Hf2Ge (112)/AlGaN2 (010) [wurtzite (10-10)] interface by r2SCAN+rVV10 (remark: this method failed a lab check: work of separation) → work of separation 3.25 J/m²
P42/mnm MgH2(100) on F-43m CdSe(110) by r2SCAN+rVV10 → work of separation 0.602 J/m², shortest distance across 1.91 Å, interface dipole -0.521 eV
cubic PbTiO3 (100)/CdTe (110) interface by r2SCAN+rVV10 → work of separation 0.334 J/m², shortest distance across 2.35 Å, interface dipole -0.455 eV
Si (110)/AgInTe2 (110) interface by r2SCAN+rVV10 → work of separation 1.35 J/m², shortest distance across 2.47 Å, interface dipole 0.395 eV
NiB (010)/Cu (111) interface, coincidence cell 4 by r2SCAN+rVV10 → work of separation 2.96 J/m², shortest distance across 2.27 Å, contact potential 0.288 eV
Ni(001) on CaO(001) (rock salt structure) by r2SCAN+rVV10 (remark: this method failed a lab check: a work of adhesion's change between two substrates) → work of separation 1.14 J/m², work of adhesion (at most twice the metal's surface energy) 1.14 J/m², contact angle 127 degrees [observed: Ni on CaO: work of adhesion 0.697 J/m² (liquid metal, sessile drop)]
Nb (100)/Gd3NbO7 (010) interface by r2SCAN+rVV10 (remark: this method failed a lab check: work of separation) → work of separation 1.27 J/m²
Ag (100)/Ba4As2O (001) interface by r2SCAN+rVV10 (remark: this method failed a lab check: work of separation) → work of separation 0.825 J/m²
CoGa3 (100)/Al (100) interface by r2SCAN+rVV10 → work of separation 2.33 J/m², shortest distance across 2.47 Å, contact potential -0.152 eV
KPrO2 (10-14)/rhombohedral Al2O3 (11-23) interface, coincidence cell 2 by r2SCAN+rVV10 → work of separation 2.00 J/m², shortest distance across 1.74 Å, interface dipole -2.09 eV
InP (110)/polar orthorhombic ZrO2 (110) interface by r2SCAN+rVV10 → work of separation 0.831 J/m², shortest distance across 2.19 Å, interface dipole 1.22 eV
F-43m GaSb(110) on R-3m CuGaO2(01-12) by r2SCAN+rVV10 → work of separation 0.791 J/m², shortest distance across 2.00 Å, interface dipole -0.0336 eV
TaIr3 (111)/rhombohedral MoS2 (0001) interface by r2SCAN+rVV10 (remark: this method failed a lab check: work of separation) → work of separation 1.54 J/m²
Zn3P2 (100)/CuInS2 (110) interface by r2SCAN+rVV10 → work of separation 1.47 J/m², shortest distance across 2.27 Å, interface dipole -0.124 eV
SrPd2 (111)/Y2SiO5 (11-1) interface by r2SCAN+rVV10 (remark: this method failed a lab check: work of separation) → work of separation 1.17 J/m²
CaF2 (111)/SrTiO3 (100) interface, coincidence cell 3 by r2SCAN+rVV10 → work of separation 0.598 J/m², shortest distance across 2.02 Å, interface dipole -0.354 eV
NiSi (001)/InPO4 (011) interface by r2SCAN+rVV10 (remark: this method failed a lab check: work of separation) → work of separation 1.93 J/m²
Fm-3m K2PdCl6(100) on Pna21 BeSiN2(010) by r2SCAN+rVV10 → work of separation 0.369 J/m², shortest distance across 2.29 Å, interface dipole -1.61 eV
Al (110)/Ag2BaGeS4 (100) interface by r2SCAN+rVV10 (remark: this method failed a lab check: work of separation) → work of separation 0.791 J/m²
Co2FeSi (100)/CuSe2 (101) interface by r2SCAN+rVV10 → work of separation 2.79 J/m², shortest distance across 2.27 Å, contact potential -0.982 eV
KTbS2 (0001)/BaSnO3 (100) interface, coincidence cell 3 by r2SCAN+rVV10 → work of separation 0.712 J/m², shortest distance across 2.70 Å, interface dipole -2.43 eV
In (101)/Ti (0001) interface, coincidence cell 2 by r2SCAN+rVV10 → work of separation 2.51 J/m², shortest distance across 2.79 Å, contact potential -0.791 eV
VB2 (10-12)/Ca4As2O (001) interface by r2SCAN+rVV10 (remark: this method failed a lab check: work of separation) → work of separation 1.56 J/m²
CaGeN2 (110)/TiO2 (100) (P42/mnm) interface by r2SCAN+rVV10 → work of separation 1.25 J/m², shortest distance across 1.80 Å, interface dipole -1.31 eV